First-principles data

amorphous gallium zinc oxide with an atomic Ga:Zn ratio of 1:2, O atom (neighbours Ga at 1.81 Å (which has 4 O), Ga at 1.88 Å (3 O), Zn at 1.93 Å (4 O); 2.65 Å from the defect) at an O vacancy (charge +1; the missing O was bonded to 2 Ga and 2 Zn; nearest metals Ga at 1.7 Å, Zn at 2.4 Å, Zn at 2.7 Å, Ga at 2.9 Å and Zn at 3.3 Å) / HSE06 on r2SCAN geometries (remark: not checked against measurements; a learned potential made the glass; it may ionize in a larger cell; this form is never the stable one in HSE06) / oxygen-17 isotropic hyperfine coupling (HFC): -79.0 MHz / smallest-magnitude principal value of the ¹⁷O hyperfine tensor: -67.0 MHz / intermediate-magnitude principal value of the ¹⁷O hyperfine tensor: -67.0 MHz / principal ¹⁷O hyperfine coupling constant of largest magnitude: -103 MHz